Simulation summary

According to r²SCAN (VASP, four layers), O* on the Os(0001)-supported Rh monolayer with -1.3% applied strain has a O adsorption energy at 1/4 ML of -1.99 eV and a upright O vibration at 1/4 ML of 524 cm⁻¹.
At the the mean of r²SCAN and BEEF-vdW level, chemisorbed O on 1 ML Ru/Au(111) shows a O adsorption energy at 1/4 ML of -3.98 eV, a O adsorption energy from 1/4 to 1/2 ML of -3.24 eV, a O adsorption energy from 1/2 to 1 ML of -2.53 eV, a change in work function at 1/4 ML of -0.15 eV, a upright O vibration at 1/4 ML of 348 cm⁻¹ and an energy of swapping the top two layers under oxygen of 1.1 eV/atom.
At the r²SCAN level, a substitutional gallium impurity at the a-Ti0.50(Si,Ge)0.50-on-Si0.5Ge0.5 contact (sample 13, atomic plane 2, Si site 1, first shell of 1 Ge and 3 Si) shows a volume added by the dopant of 0.397 Å³, an energy left once the dopant is taken out of 0.0010 eV and a volume change left once the dopant is taken out, in size of 0.054 Å³.
At the the mean of r²SCAN and BEEF-vdW level, O* on the Ir(111)-supported Co monolayer with -4% applied strain shows a O adsorption energy at 1/4 ML of -2.92 eV and an energy of swapping the top two layers under oxygen of 0.39 eV/atom.
At the BEEF-vdW (VASP, free layers: 2, k points: 12, layers: 4) level, O* on the Pd(111)-supported Ni monolayer with -1.5% applied strain shows a O adsorption energy at 1/4 ML of -2.63 eV and a upright O vibration at 1/4 ML of 365 cm⁻¹.
At the HSE06 (our DFT code, on a learned potential's structure, coarse mesh) level, a Σ27(552) CSL boundary in molybdenum with an interstitial S atom in void 1 shows a segregation energy per defect of -3.20 eV and a boundary energy of 1.18 J/m².
At the r²SCAN (VASP, free layers: 2, k points: 12, layers: 4) level, O2 on a monolayer of Rh on Pt(111), bare shows a O2 dissociation barrier of 0.00 eV, a O2 dissociative adsorption energy of -5.07 eV and a work function before O2 arrives of 5.19 eV.
At the r²SCAN (our DFT code, unrelaxed) level, the gallium impurity occupying silicon site 1 in plane 2, surrounded by 4 Si, at an amorphous Ti0.33Si0.67 contact on silicon (sample 2) shows a segregation energy from the bulk of -0.28 eV and a shift of the electron barrier of 0.342 eV.
According to CCSD(T) at the basis limit, COF2 leaving F2(H3SiO)Si-OCF3 has a barrier of 1.473 eV and a reaction energy of -0.155 eV.
According to the mean of r²SCAN and BEEF-vdW, O* on the Ni(111)-supported Co monolayer with -4% applied strain has a O adsorption energy at 1/4 ML of -2.36 eV, a O adsorption energy from 1/4 to 1/2 ML of -1.26 eV and an energy of swapping the top two layers under oxygen of 0.099 eV/atom.
At the r²SCAN (VASP, unrelaxed, k points: 4) level, the selenium impurity occupying silicon site 2 in plane 2, surrounded by 4 Si, at an amorphous Ni0.50Si0.50 contact on silicon (sample 4) shows a segregation energy from the bulk of -1.30 eV and a shift of the electron barrier of -0.755 eV.
According to r²SCAN (VASP, free layers: 2, k points: 12, layers: 4), oxygen on a monolayer of Ir on Pt(111) at -3% strain has a O adsorption energy at 1/4 ML of -2.12 eV and a O adsorption energy from 1/4 to 1/2 ML of -1.55 eV.
At the HSE06 + spin-orbit coupling level, the Si/amorphous Ti0.50Si0.50 interface (sample 7) with C in place of Si at site 4 of layer 2 (neighboring atoms: 1 Ti and 4 Si) shows a segregation energy from the bulk of 0.31 eV and a shift of the electron barrier of 0.137 eV.
According to HSE06 (VASP, on a learned potential's structure), the O-Si⁴⁺-O pathway for silicon migration around site 19 in glassy SiO2 (model B, θ(Si-O-Si) = 127° and 144°) has an energy change in the hop of -3.69 eV.
According to the mean of r²SCAN and BEEF-vdW, chemisorbed O on 1 ML Mo/Au(111) has a O adsorption energy at 1/4 ML of -4.73 eV, a O adsorption energy from 1/4 to 1/2 ML of -4.61 eV, a O adsorption energy from 1/2 to 1 ML of -4.02 eV, a change in work function at 1/4 ML of -0.47 eV, a upright O vibration at 1/4 ML of 437 cm⁻¹ and an energy of swapping the top two layers under oxygen of 1.5 eV/atom.
At the kinetic Monte Carlo on r²SCAN (VASP) level, O/Ir(111) after exposure to 100 L of O2 at 300 K shows an oxygen coverage of 0.49 ML.